First-principles data

## elementary step HI_ad → H_ad + I_ad on the Ru(0001) surface in the presence of 2.0 coadsorbed CH2CHCHCH2 per nm², slab cell with a surface area of 1.02 nm²
optB88-vdW//rev-vdW-DF2 results
remark: the same calculation in rev-vdW-DF2 missed its lab check on clean surfaces' barriers
forward barrier Ea,fwd, referenced to the adsorbed reactant: 0.18 eV
reverse activation barrier from the separately adsorbed products: 2.60 eV

## SiHCl3* → SiHCl2* + Cl* on Si-terminated tetragonal MoSi2(112) with 8.1 Cl/nm² preadsorbed, slab cell with a surface area of 1.24 nm²
RPBE//rev-vdW-DF2 results
remark: the surface itself rearranges; the layer has a lower arrangement that the search missed; the layer rearranges into a higher form than its reference, and a lower one may exist; may include a further rebuilding of the surface; the reactant is unbound in this method, so this means little
forward barrier Ea,fwd, referenced to the adsorbed reactant: 3.72 eV

## elementary step C5H6* → C5H5* + H* on the Al/Ru-terminated (110) surface of RuAl
RPBE//rev-vdW-DF2 results
forward barrier Ea,fwd, referenced to the adsorbed reactant: 0.59 eV
ETS − E(gas-phase reactant): -0.24 eV

## Si2Cl6(ad) → SiCl2SiCl3(ad) + Cl(ad) on Ni/Si-terminated NiSi(111) precovered with CO at 6.9 × 10¹⁴ cm⁻², slab cell with a surface area of 1.16 nm²
optB88-vdW//rev-vdW-DF2 results
remark: the same calculation in rev-vdW-DF2 missed its lab check on clean surfaces' barriers; the surface itself rearranges; the barrier may be too low, as DFT didn't follow the whole path
forward barrier Ea,fwd, referenced to the adsorbed reactant: 1.56 eV
ETS − E(gas-phase reactant): 0.75 eV